First-principles data

Crystal, Symmetry, Case, Functional, Remark, Result
amorphous In-Ga-Zn-O (In:Ga:Zn = 5:1:3), -, "In atom (bonded to 6 O; 3.95 Å from the defect) at an O vacancy holding one H (charge +1; as H on metal; the missing O was bonded to 2 In and 2 Zn; nearest metals Zn at 1.8 Å, In at 2.2 Å, In at 2.2 Å, Zn at 2.9 Å and Zn at 3.5 Å)", HSE06 on r²SCAN geometries, "such values missed their lab check, which had only other elements; a learned potential made the glass", ¹¹⁵In C_Q -145 MHz
one adsorbed Al atom on an W(211) substrate, -, -, transition-state theory on PBEsol, the same calculation in r2SCAN+rVV10 missed its lab check on barriers, single-path hopping rate in the second most favorable direction at 25 °C 1.7e-17 s⁻¹; single-path hopping rate in the second most favorable direction at 100 °C 1.6e-11 s⁻¹; single-path hopping rate in the second most favorable direction at 250 °C 9.5e-05 s⁻¹; single-path hopping rate in the second most favorable direction at 400 °C 0.55 s⁻¹
IrSi, Pnma, "Ni-for-Si substitution, rich limits from the elemental reference phases or the onset of spontaneous vacancy formation, neglecting secondary compound phases", optB86b-vdW on r²SCAN geometries, not checked against measurements, heat of solution of bulk nickel at the Ir-rich limit 1.37 eV; heat of solution of bulk nickel at the Si-rich limit 2.66 eV
"attack of HF₂⁻, accompanied by NH₄⁺, that cleaves the Ge–Si bond of GeH₃-SiH₃ (a molecular model of SiGe) in water", -, "microsolvated by 3 additional H2O, c(preassociated etchant) = 1 mol/L, direct path without an adduct", r²SCAN-D4/SMD//B3LYP-D4, this method missed its lab check; ωB97M-V's barriers for Ge and SiGe are far above those from measured etch rates, "free energy of activation ΔG_act (25 °C, max. rise from reactants or any prior minimum) 158.0 kJ mol⁻¹; log₁₀(k_TST/s⁻¹) per bond (25 °C, [preassociated etchant] = 1 M) -14.9"
rocksalt-structured GaN with 12.5% of its cation sites taken by Be and 12.5% by Ge, -, "relaxed lattice parameters and positions (zero stress), one Ga₃₆Be₆Ge₆N₄₈ SQS, no configurational averaging", r2SCAN, the same calculation in r2SCAN+rVV10 missed its lab check, ΔE relative to wurtzite 907.9 meV per formula unit
gaseous Al(OH)2, -, name: dihydroxoaluminium, G0W0@ωB97X-D3(BJ)//ωB97X-D3(BJ), not checked against measurements, "E_B of occupied level 1 (numbered from the HOMO, degenerate levels grouped) 8.4 eV; E_B of occupied level 2 (numbered from the HOMO, degenerate levels grouped) 12.0 eV; E_B of occupied level 3 (numbered from the HOMO, degenerate levels grouped) 12.5 eV; E_B of occupied level 4 (numbered from the HOMO, degenerate levels grouped) 12.9 eV; E_B of occupied level 5 (numbered from the HOMO, degenerate levels grouped) 13.0 eV; E_B of occupied level 6 (numbered from the HOMO, degenerate levels grouped) 13.6 eV"
"Sc₂O₃ (bixbyite), (111) surface, no adsorbates", -, "reaction Sc* + 3 H(Me2amd)(g) → Sc vacancy holding 3 H + Sc(Me2amd)3(g) (Me2amd = N,N'-dimethylacetamidinate) at a top Sc atom (originally bonded to 5 O), periodic surface cell, 1.67 nm² in area", HSE06-D3(BJ)//r²SCAN+rVV10, r2SCAN+rVV10 missed its lab check on which materials etch, total reaction energy per atom removed 0.93 eV
hafnon (HfSiO₄), -, "defect pair of a N-for-O substitution and an Y-for-Hf substitution, energetically preferred configuration in each charge state", HSE06, the pair may not be bound; not checked against measurements, "relaxation volume for q = -2, E_F at the VBM 13.0 Å^3; relaxation volume of the defect with charge -2, electron chemical potential at the CBM 5.1 Å^3; formation energy shift per percent of tensile biaxial (001) strain, q = -2, at E_F = E_V -219 meV/%; minimum ∂E_form/∂ε over orientations, uniaxial tension along [100] with lateral relaxation, charge state -2, Fermi level at E_v -110 meV/%; maximum strain derivative of the defect formation energy over orientations, uniaxial tension along [100], charge state -2, Fermi level at the VBM -99 meV/%"
hydroxylated monoclinic HfO₂ (-111) with terminal and bridging OH densities of 2.3 and 2.3 nm⁻², -, "one impact of a neutral 25 eV Ar atom, incident along the normal, aimed at a point 0.1 Å from the highest Hf atom, on a line that passes 1.78 Å from O 0.7 Å below the top and 0.10 Å from Hf 1.7 Å below the top, slab at 0 K, at the moment of the greatest force on the projectile", RPBE on r²SCAN geometries, "not checked against measurements; one trajectory, not a mean", "E_pot − E_pot(slab at rest, projectile at ∞) 21.22 eV"
one adsorbed Nb atom on an Mo(211) substrate, -, -, transition-state theory on RPBE with r²SCAN+rVV10's prefactor, the same calculation in r2SCAN+rVV10 missed its lab check on barriers, Γ_hop per path in the easiest direction at 25 °C 12000 s⁻¹; Γ_hop per path in the easiest direction at 100 °C 590000 s⁻¹; Γ_hop per path in the easiest direction at 250 °C 4.8e+07 s⁻¹; Γ_hop per path in the easiest direction at 400 °C 5.4e+08 s⁻¹
amorphous InGaZnO₄ surface with 6.9 OH groups per nm², -, "band of the bend of OH bonded to Hf and In (the higher in wavenumber of 2 such; one mode per cell) at the reacting site before the step O-H* + O-HfCl3* → (O)2HfCl2* + HCl (earlier: HfCl4 binds at O-H and loses Cl as HCl), computational cell 1.2 nm² in area", r²SCAN+rVV10, "such values missed their lab check in r2SCAN+rVV10; one small patch, and a learned potential made the glass", vibrational frequency in the harmonic approximation 1147 cm^-1; harmonic wavenumber after deuteration (H → D) 831 cm^-1
gaseous (SiCl3)2O, -, name: hexachlorodisiloxane, binary-encounter-Bethe (BEB) theory on G0W0 levels//ωB97X-D3(BJ), not checked against measurements, ⟨σ_ion v⟩ for Maxwellian electrons at kT_e = 2 eV 3e-16 m³/s; ⟨σ_ion v⟩ for Maxwellian electrons at kT_e = 3 eV 3.4e-15 m³/s; ⟨σ_ion v⟩ for Maxwellian electrons at kT_e = 5 eV 2.8e-14 m³/s; ⟨σ_ion v⟩ for Maxwellian electrons at kT_e = 10 eV 1.7e-13 m³/s
a Si dangling bond (backed by two Si and one Ge) near the interface of HfO2/SiO2 on Si0.75Ge0.25(001) strained to Si, -, "0.4 Å into the Si0.75Ge0.25 from interface 1, the upper (001) face of Si0.75Ge0.25 against SiO2, total charge 0, reaction: Si-H + H′2 → Si-H′ + HH′", r²SCAN+rVV10, one path at one site in one model; the same calculation in HSE06 missed its lab check, relative energy of the initial configuration (zero: neutral passivated defect alone + gaseous H₂) -0.35 eV; energy of the final state with respect to the neutral passivated site alone and a free H₂ molecule 0.00 eV
InP (F-43m) with Tl replacing 3.12% of the In atoms (6.1×10²⁰ cm⁻³), -, "neutral dopant superlattice, r2SCAN+rVV10 cell parameters of the undoped host", r2SCAN, not checked against measurements, mean linear strain ε_lin if the fixed-cell constraint were released 0.064 %; relative change in lattice parameter per unit dopant concentration 1.05 Å^3; theoretical ΔE_g from dopant-induced strain only -0.011 eV
amorphous In-Ga-Zn-O (In:Ga:Zn = 1:3:6), -, "Ga atom (bonded to 4 O; 3.60 Å from the defect) at an O vacancy (charge 0; the missing O was bonded to 1 Ga and 3 Zn; nearest metals Ga at 1.6 Å, Zn at 1.6 Å, Zn at 2.1 Å, Zn at 2.4 Å and Ga at 3.4 Å)", r2SCAN, such values missed their lab check; a learned potential made the glass, gallium-71 quadrupolar coupling C_Q 17.7 MHz; quadrupole asymmetry parameter η 0.45
α-GaN, -, "defect pair of a Mn-for-Ga substitution and a vacancy on the Ga sublattice, charge +2, spin 5/2, about Cs symmetry, nucleus: Ga with 4 N at 1.92 to 2.00 Å, 3.17 Å from the atom with the most spin, mean of 2 alike", DD-PBE0 on HSE06 geometries, a state with opposed spins is lower; the ground state is unsure; the isotropic part lacks core polarization, "Fermi contact term for ⁶⁹Ga 12.9 MHz; b(⁶⁹Ga) (axial hf term, A∥ = a + 2b) 0.85 MHz"
RuO2, P42/mnm, "rutile-type structure, in tension along [001], other stresses relaxed", r2SCAN, -, length of the most stretched Ru–O bond at 12.5% tensile strain 2.104 angstrom
CoSi, P2₁3, "I at a vacancy trap on the Co sublattice, I coordinated by 6 Co and 7 Si, one Si displaced from its lattice site onto the Co sublattice", r2SCAN, -, q_Bader(I) -0.03 e; I Bader volume 16.5 Å^3
H-terminated Ge(100)-(2×1) (one H per dimer atom), -, "etch step Br2(g) → Br (on a further H) + Br (on the site's own Ge and its neighbour Ge), with the surface's Ge-Ge (the named bond) and Ge-H parted, which frees HBr (the first reaction of Br2 near the Ge-Ge dimer bond of (*Ge)2(*GeH)GeBr), simulation box with 1.28 nm² in-plane area", HSE06-D3(BJ)//r²SCAN+rVV10, "its k-points omit Γ, so the gap may be too wide", "theoretical gap between the highest occupied and lowest unoccupied levels of the thin slab before reaction, including surface states 1.75 eV; vacuum-aligned HOMO level of the starting slab -5.41 eV; lowest unoccupied level of the slab relative to the vacuum level before reaction -3.66 eV; theoretical E_gap (thin slab, incl. surface states, TS) 1.25 eV; theoretical electronic band gap of the product-adsorbed thin slab, with surface states included 1.79 eV"
BN, F-43m, "B antisite on the N site, μ_tot(q = +4) = 0 μB, μ_tot(q = +3) = 1 μB", HSE06, "one charge is never the lowest (negative U); an unsure charge correction; such barriers missed their lab check, and real ones can be far lower", "E_b (Marcus), electron capture, q = +4 1.62 eV; E_b,p (classical, CC diagram, q = +3 before capture) 0.20 eV; Marcus barrier for valence-band hole capture by the +3 charge state 0.15 eV"
a-Al₂O₃/a-InGaZnO₄ stack, -, added Cl atom (bonded to 3 Al at 2.26 to 2.44 Å; 5.2 Å into the amorphous Al2O3 from the interface) at an O vacancy with added Cl (charge +1; 5.2 Å into the amorphous Al2O3 from the interface) in a stack, HSE06 ΔSCF, atoms' shifts narrowly missed their lab check; one small model of the interface, "core-level Cl 2p3/2 binding energy (on a scale that puts the mean O 1s line of the amorphous Al2O3 at 531 eV, calibrated to one measured line of each element) 200.50 eV"
Re on Sn's site in free-standing monolayer 1T-SnS2, -, -, HSE06, such values missed their lab check, (−/2−) double acceptor level above the valence band 2.91 eV; (−/2−) double acceptor level below the conduction band -0.39 eV; ε(-1/-2) − E_vac -4.53 eV
amorphous Ga-Zn oxide (Ga:Zn = 1:2), -, "O atom (of a hydroxyl; neighbours Ga at 2.04 Å (which has 5 O), Zn at 2.08 Å (4 O); H at 0.979 Å; 0.98 Å from the defect) at interstitial H (charge +1; as a hydroxyl; nearest metals Ga at 2.4 Å, Zn at 2.5 Å, Zn at 2.6 Å, Zn at 2.8 Å and Ga at 2.9 Å)", LAK ΔSCF on r²SCAN geometries, "a learned potential made the glass; includes a lasting rearrangement of the glass; without the cell's charged background, about 0.2 eV higher per unit of positive charge", ΔBE(O 1s) relative to the O mean in the defect-free film 1.12 eV
c-CH₂CH₂CHCHCH on Ti₅Si₃(0001) with mixed Si/Ti termination, -, -, rev-vdW-DF2, the program warned about an electronic state, closest C(ads)–Ti(surf) contact 2.03 angstrom; closest H(ads)–Ti(surf) contact 1.97 angstrom; closest C(ads)–Si(surf) contact 2.13 angstrom; longest C-C bond length in the adsorbate 1.56 angstrom
alpha-quartz SiO₂, P3₂21, "defect pair of a B-for-Si substitution and K in an interstitial position, energetically preferred configuration in each charge state", HSEsol, not checked against measurements, (+/0) donor level above the valence band 1.24 eV
ZrC, Fm-3m, "solute Bi atoms, rich limits from the elemental reference phases or the onset of spontaneous vacancy formation, neglecting secondary compound phases", r2SCAN, this method missed its lab check, "activation energy for C-vacancy-mediated diffusion at equilibrium under Zr-rich conditions, referenced to the most stable site 3.42 eV; equilibrium activation energy for diffusion by the C vacancy mechanism, relative to its most stable site (C-rich limit) 5.50 eV"
outward diffusion of H at the Al-terminated Al3Ta(110) surface, -, "1.4 H atoms/nm², from its most stable site 2.15 to 5 Å deep to that up to 2.15 Å deep", RPBE on rescaled rev-vdW-DF2 geometries, not checked against measurements, zero-point-exclusive overall barrier height 0.34 eV
zero-bias MIM junction of FE Hf₀.₅Zr₀.₅O₂(001) (Pca2_1) with Cu(111) on both sides, -, "ferroelectric: ordered alloy, 8 cation layers, single domain, electrodes: FCC Cu strained to the ferroelectric, interfaces: abrupt, polarization reference: cubic fluorite", PBEsol on r²SCAN+rVV10 geometries, the same calculation in HSE06 missed its lab check, conduction-band offset from the electrode Fermi level (P toward the interface) 2.42 eV; Φ_p (P pointing toward the interface) 1.63 eV
HI on Al-terminated NiAl(100), -, -, detailed balance with unit sticking on optB88-vdW//rev-vdW-DF2, "the same calculation in rev-vdW-DF2 missed its lab check on binding energies; some starts fell apart, so it may be short-lived", common logarithm of the desorption rate coefficient k_des in s⁻¹ at 200 °C 11.0; common logarithm of the desorption rate coefficient k_des in s⁻¹ at 300 °C 11.4; common logarithm of the desorption rate coefficient k_des in s⁻¹ at 400 °C 11.8
Au, Fm-3m, "interstitial Cl, another low site, Cl next to 6 Au, 2.06 Å from the nearest ideal Au site", r2SCAN, "rough, from a coarse k-mesh", relaxation volume 33.3 Å^3
hydrolysis of the Si–N bond in the silicon nitride cluster model SiF₃-N(SiH₃)₂ by water in aqueous solution, -, "associative mechanism, in pure water, 2 extra water molecules treated explicitly", LC-ωPBE-D3(BJ)/SMD//B3LYP-D4, this method missed its lab check; ωB97M-V's Si-N barriers are far below those from measured etch rates, "free energy of activation ΔG_act (25 °C, max. rise from reactants or any prior minimum) 44.6 kJ mol⁻¹; log10 of the per-bond transition state theory rate in s⁻¹ at 25 °C in pure H2O 5.0"
"atomic N adsorbed on AlN(10-10), with one OH on each top Al and one H on each top N", -, 1.08 adsorbates per nm², r²SCAN+rVV10, "the surface is metastable, as it has a lower form; a bond of the surface opens", shortest bond length between an N atom of the adsorbate and an Al atom of the surface 1.92 angstrom; shortest adsorbate N–surface N bond length 1.39 angstrom